Computed values

HISS gives Mg2Ir3Sb (10-10) [P-3m1] (7.7 Å slab) (remark: doubtful: it includes the strain energy of another functional's geometry) a γ_surf of 1.90 J/m2.
PBEsol predicts that HfPd4In3 (100) [I4/mmm] (6.9 Å slab) has a γ_surf of 1.19 J/m2.